* Cr₂CaSrO₄ (space group P4/mmm): r2SCAN+rVV10 density 4.88 g/cm³, energy above competing phases 51 meV/atom, cohesive energy 5.49 eV/atom